Computed values

harmonic transition-state theory on r2SCAN+rVV10//rev-vdW-DF2 gives the reaction cyclo[C(CF3)CHC(CF3)OSiO]* → SiOC(CF3)(CHC(CF3)(O))* on Rh(211) (remark: the same calculation in rev-vdW-DF2 missed its lab check on barriers; the slab's lower magnetic state isn't used) a log10 k<sub>fwd</sub> (s⁻¹) at 200 °C of 6.6, a log10 k<sub>fwd</sub> (s⁻¹) at 300 °C of 7.7, a log10 k<sub>fwd</sub> (s⁻¹) at 400 °C of 8.4 and a log10 of the reverse rate constant in s⁻¹ at 300 °C of 7.9. harmonic transition-state theory on r2SCAN+rVV10//rev-vdW-DF2 gives the reaction CH2* → CH* + H* on Al/Sc-terminated Al3Sc(111) (remark: the same calculation in rev-vdW-DF2 missed its lab check on barriers) a log10 k<sub>fwd</sub> (s⁻¹) at 200 °C of 0.0, a log10 k<sub>fwd</sub> (s⁻¹) at 300 °C of 2.3, a log10 k<sub>fwd</sub> (s⁻¹) at 400 °C of 4.0 and a log10 k<sub>b</sub> (s⁻¹ per site, unit coverages) at 300 °C of 4.6. harmonic transition-state theory on r2SCAN+rVV10//rev-vdW-DF2 predicts that cyclo[CCHCHCHCH]* → CHCHCHCHC* on the Al/Ni-terminated (110) surface of NiAl (remark: the same calculation in rev-vdW-DF2 missed its lab check on barriers) has a log10 k<sub>fwd</sub> (s⁻¹) at 200 °C of 1.0, a log10 k<sub>fwd</sub> (s⁻¹) at 300 °C of 3.1, a log10 k<sub>fwd</sub> (s⁻¹) at 400 °C of 4.5 and a log10 of the reverse rate constant in s⁻¹ at 300 °C of 3.5. harmonic transition-state theory on rev-vdW-DF2 gives the decomposition of surface-bound IrF<sub>5</sub> to surface-bound IrF<sub>4</sub> and fluorine adatom on Ir(111) (remark: this method missed its lab check on barriers; further bonds break past the saddle) a log10 k<sub>fwd</sub> (s⁻¹) at 200 °C of 8.4, a log10 k<sub>fwd</sub> (s⁻¹) at 300 °C of 9.2, a log10 k<sub>fwd</sub> (s⁻¹) at 400 °C of 9.8 and a log10 k<sub>b</sub> (s⁻¹ per site, unit coverages) at 300 °C of 5.8.